Within r²SCAN, Al-site Ga (next to 4 Rh and 4 Ru) in RuRhCoAl$_3$ in P4mm, no. 99 (1 in every 12 substituted) is found to have a N(E) within ~0.4 eV of E$_F$ of 0.363 states/eV per atom. Within r²SCAN+SOC, Ir substituting for Al in NiAs-type AlP in P63/mmc (4.17% Ir) is found to have a N(E) within ~0.4 eV of E$_F$ of 0.123 states/eV per atom. A neutral Ti vacancy in TiMo7 in R-3m (32-atom cell) was studied in HSEsol, where its N(E) within ~0.4 eV of E$_F$ equals 0.515 states/eV per atom. Within LDA, Ga$_2$SnBi$_2$ in I4/mmm, no. 139 is found to have a N(E) within ~0.4 eV of E$_F$ of 0.532 states/eV per atom. Within r²SCAN+rVV10, Ni2CuTe4S2 in Cm is found to have a N(E) within ~0.4 eV of E$_F$ of 0.537 states/eV per atom. HfW2TiO8 in Imm2 was studied in PBEsol, where its N(E) within ~0.4 eV of E$_F$ equals 0.432 states/eV per atom, its Voigt–Reuss–Hill shear modulus equals 95.28 GPa, its polycrystalline Young's modulus (Hill) equals 253.8 GPa, its ν$_{VRH}$ equals 0.332, its aggregate compressional wave velocity V$_P$ equals 6.538 km/s and its shear sound speed (polycrystalline) equals 3.282 km/s. ScHf$_3$Ir$_{12}$ in P4/mmm, no. 123 was studied in vdW-DF2, where its N(E) within ~0.4 eV of E$_F$ equals 0.826 states/eV per atom. A neutral Pd vacancy (5-fold site) in Sr$_2$Pd$_3$AgBi$_4$ in P$\bar{4}$m2, no. 115 (calculated in a cell of 30 atoms) was studied in PBEsol, where its N(E) within ~0.4 eV of E$_F$ equals 0.463 states/eV per atom. Within HISS, a neutral Ti antisite on the Pd site in Ti$_2$PdAl$_8$ in P4/mmm, no. 123 (calculated in a cell of 44 atoms) is found to have a N(E) within ~0.4 eV of E$_F$ of 0.356 states/eV per atom. Within PBEsol, a neutral Al-on-Ru antisite in RuCoCu2Al6 in P3m1 (40-atom cell) is found to have a N(E) within ~0.4 eV of E$_F$ of 0.291 states/eV per atom. Within vdW-DF-cx, BaFeCoP$_2$ in I$\bar{4}$m2, no. 119 is found to have a N(E) within ~0.4 eV of E$_F$ of 0.586 states/eV per atom. Al-site Re in CsCl-type ruthenium aluminide (1 in every 16 substituted) was studied in HSE06, where its N(E) within ~0.4 eV of E$_F$ equals 0.490 states/eV per atom. Within BEEF-vdW, a neutral Sn antisite on the Ag site in MgAgSn in F$\bar{4}$3m, no. 216 (calculated in a cell of 24 atoms) is found to have a N(E) within ~0.4 eV of E$_F$ of 0.350 states/eV per atom. Ag$_9$Cu in P2/m, no. 10 was studied in HISS, where its N(E) within ~0.4 eV of E$_F$ equals 0.212 states/eV per atom. A neutral Al-on-Sn antisite in La9AlSn2 in P4/mmm (24-atom cell) was studied in r²SCAN, where its N(E) within ~0.4 eV of E$_F$ equals 1.143 states/eV per atom. Y$_3$Pt$_2$Ni in P2$_1$/m, no. 11 was studied in HSE06, where its N(E) within ~0.4 eV of E$_F$ equals 0.522 states/eV per atom.